alpha-quartz SiO2 (space group P3221), Ga on Si's site next to interstitial K, charge 0, atom: O with 1 Si at 1.59 Å, 1 Ga at 1.85 Å and 1 K at 2.38 Å, 1.8 Å from the defect; r2SCAN; net Bader charge on O in the ground state -1.52 e; Bader charge difference Δq of O (defective minus pristine crystal) 0.11 e
a-InGaZnO (In:Ga:Zn = 2:3:1), O atom (bonded to 1 In, 2 Ga and 1 Zn; 3.10 Å from the defect) at interstitial H (charge -1; as a hydroxyl; nearest metals Ga at 2.6 Å, Ga at 2.6 Å, Ga at 2.8 Å, Ga at 3.4 Å and Zn at 3.4 Å); r2SCAN (remark: such values missed their lab check; a learned potential made the glass; it may ionize in a larger cell; metals trap two of the electrons, and in HSE06 such forms are almost never as stable as charge +1); nuclear quadrupole coupling constant C_Q of ¹⁷O -2.33 MHz; quadrupole asymmetry parameter η 0.54
clean Ni(111), ordered monolayer of the carboxylic acid C13H23F3O2 (R-COOH → RCOO* + ½ H2, R = 12,12,12-trifluorododecyl); r2SCAN+rVV10 on rev-vdW-DF2 geometries (remark: not checked against measurements; a small difference, which magnifies errors); ΔE per added molecule (3.21 → 3.85 molecules/nm², ΔE < 0 favorable) -2.4 eV; ΔE per added molecule (3.85 → 4.81 molecules/nm², ΔE < 0 favorable) -2.0 eV
substitutional Y_Hf defect at the (010) 180° domain wall of Pca2_1 HfO2, polar layers in register with the tetragonal pattern kept, -2% biaxial strain normal to the polar axis, -1 charge state, defect at non-polar parent-cell coordinates (0, 0, 0), one defect per 52 Å² wall area; HSE06 on r2SCAN+rVV10 geometries (remark: not checked against measurements; the wall is held partway through a step, so it depends on the defects' spacing; uncorrected for its images' field, which can attract the wall); E_bind (defect–wall, positive when attractive) 0.202 eV